DFT results

Sc2OSeTe (P1) / PBEsol / V/N 19.4 Å³ per atom
Li4AuInGe2 (R-3m) / PET-OMat-S (machine-learned potential) / V/N 16.2 Å³ per atom